DFT results

Mo1 S1 Te3 W1, two-dimensional (2D) nanosheet by HSEsol (remark: doubtful) => valence band maximum below the vacuum level 5.6 eV
orthorhombic Cd1 S2 Se1 Zn2 [Imm2, No. 44], (1 0 0) surface plane, 5.9 Å film by DFT (PBEsol) => valence band maximum below the vacuum level 5.8 eV
aluminium arsenide (AlAs), film with its surfaces parallel to the (10-10) planes, about 14 Å thick, with N for the outermost As by PBE+D3(BJ) => valence band maximum below the vacuum level 4.9 eV
ThOS [P4/nmm], (100) surface, 5.9 Å film by TPSS => valence band maximum below the vacuum level 5.3 eV